{"compound": "tetragonal tantalum phosphide (TaP)", "space_group": "I41md", "system": "sulfur incorporated on the phosphorus sublattice, 1 out of 18", "method": "HSE06", "remark": "doubtful: it includes the strain energy of another functional's geometry", "substitution energy E_sub [eV]": 0.2}
{"compound": "r-TiAl2", "system": "zinc incorporated on the titanium sublattice, 1 out of 8", "method": "OFR2", "remark": "doubtful: it includes the strain energy of another functional's geometry", "substitution energy E_sub [eV]": 1.7}
{"compound": "trigonal RuCoCu2Al6", "space_group": "P3m1", "system": "neutral aluminum-on-ruthenium antisite defect, 40-site supercell", "method": "r2SCAN", "average outward breathing displacement of the defect's nearest neighbours [Å]": 0.060, "maximum host-atom displacement [Å]": 0.147}
{"compound": "Co8Ge5Si3", "space_group": "R3", "system": "Zn substituting for Co (site 4 of 4), 1 in 16", "method": "r2SCAN+rVV10", "substitution energy E_sub [eV]": 1.7}